We ran r2SCAN+rVV10 on the etch step *Ga + *OH + HCl(g) → *Ga-Cl + H2O(g) (HCl turning OH into H2O, with its Cl going to Ga) on amorphous InGaZnO4 with 6.9 OH per nm² (1.16 nm² cell) (remark: one patch of a glass that a learned potential made; the surface is metastable, as it has a lower form) and found that its d_Ga-Cl (new bond, product) is 2.15 Å.